First-principles data

compound; symmetry; case; theory; remark; result
amorphous InGaZnO4; -; "O atom (bonded to 2 Ga and 1 Zn; 1.89 Å from the defect) at interstitial H (charge +1; as a hydroxyl; nearest metals Zn at 2.4 Å, Zn at 2.5 Å, Zn at 2.5 Å, In at 2.7 Å and Ga at 2.9 Å)"; HSE06 on r2SCAN geometries; "such values missed their lab check; a learned potential made the glass"; ¹⁷O C_Q 3.70 MHz
OH⁻ formation from AsO₂(OH) by gas-phase DEA with loss of neutral AsO₂; -; -; PBE0-D3(BJ)//ωB97X-D3(BJ); not checked against measurements; thermodynamic threshold energy at 0 K 1.48 eV
OH-covered a-SiO₂ with 4.1 OH nm⁻²; -; "reaction O-SiH2I* + H2O → O-SiH2(OH)* + HI (co-reactant's ligand exchange; following O-H* + SiH2I2 → O-SiH2I* + HI; the grafted Si is bonded to one O of the surface), 1.45 nm² surface cell"; HSE06-D3(BJ)//r2SCAN+rVV10; "r2SCAN+rVV10 missed its lab check on barriers; one patch of a glass that a learned potential made"; "activation energy from the adsorbed state 0.68 eV; ΔE‡ measured from the infinitely separated reactants 0.19 eV; Ea,rev (from adsorbed products) 0.78 eV"
Ru vacancy diffusion along the Σ3(112)[11̄0] symmetric tilt grain boundary in CsCl-type RuAl; -; -; DFT (r2SCAN); not checked against measurements; segregation energy relative to the same defect in bulk RuAl (negative = favourable) -0.17 eV
chlorine substituting for oxygen in amorphous indium gallium zinc oxide (In:Ga:Zn = 3:2:1); -; site mean, EF set to the CBM, μ values = ½E(Cl₂) and ½E(O₂); HISS; "a learned potential made the glass; not checked against measurements"; charged-state formation energy (q = +1) 2.10 eV
Magnéli phase Ti₇O₁₃; -; -; optB88-vdW//rev-vdW-DF2; "has imaginary modes; open d shells are described poorly without a U; a lower electronic state may exist; only collinear orders in a small cell were searched"; "net magnetic moment per f.u. 1.02 Bohr magnetons; highest magnetic moment on any atom 0.27 Bohr magnetons"
MgCp2 adsorbed on hydroxylated monoclinic ZrO2(-111), with 4.5 bridging OH per nm²; -; molecular adsorbate, areal density 0.75 nm⁻²; ωB97M-V//r2SCAN+rVV10; "not checked against measurements; partly dissociated, with a bond stretched by over 18%; a bond of the surface opens"; binding energy to the surface (negative if bound) -1.74 eV
wurtzite GaN; P63mc; Zn migration by the vacancy mechanism, path: the lowest for long-range travel within one plane, on Ga's site, paired with a vacancy of Ga, charge -4; DFT (PBEsol); "the pair may not be bound; not checked against measurements"; migration energy barrier 2.04 eV
0.5 ML O(3-fold hollow)/Mo(110)-(2×1); -; "O atom (bonded to H and O; donating an H bond to O) of intact adsorbed H2O2, adsorbate coverage of 0.89 per nm²"; r2SCAN ΔSCF on r2SCAN+rVV10 geometries; at best metastable, as a reacted form is lower; O 1s core-level binding energy relative to EF (calibrated against one experimental peak) 532.73 eV
dissociative electron ionisation of an isolated Zr(NH₂)₄ molecule into Zr(NH₂)₃⁺, neutral NH₂ and 2 outgoing electrons; -; -; B2GP-PLYP-D3(BJ)//ωB97X-D3(BJ); not checked against measurements; thermodynamic threshold energy at 0 K 9.99 eV
gaseous CuC14H25N2O in the saturated vapor over solid Cu2(C14H25N2O)2 (C14H25N2O has SMILES COC(=NC1CCCCC1)[N-]C1CCCCC1); -; molecular crystal in the P21/c structure, primitive cell of 2 formula units; PBE0-D4//rev-vdW-DF2; "the same calculation in rev-vdW-DF2 missed its lab check on differences between like compounds; melting and decomposition are ignored; this method overstates metal-organics' vapor pressures, on average over tenfold; a very soft mode may overstate the entropy and pressure"; equilibrium mole fraction at the temperature corresponding to a vapor pressure of 1 mmHg 2.7e-20
(OH + H)/Ge(100)-(2×1) (one pair per dimer, all OH on one side of the row); -; "Si atom (in SiH3; bonded to 3 H, and to O of the surface) of the adsorbed product of the step O-H* + SiH3(NiPr2) → O-SiH3* + HNiPr2, adsorbate coverage of 0.78 per nm²"; HSE06 ΔSCF on r2SCAN+rVV10 geometries; "its lab check passed, but had no case like this; the product may have lower forms"; Si 2p3/2 core-level binding energy (CLBE, from the surface's pre-adsorption vacuum level, aligned to one measured peak) 105.70 eV